Simulation summary

Q: What does PET-OMAD-S (machine-learned potential) give for Cu2HgBr4 (space group I-42m)?
A: The energy of formation is -0.4 eV/atom.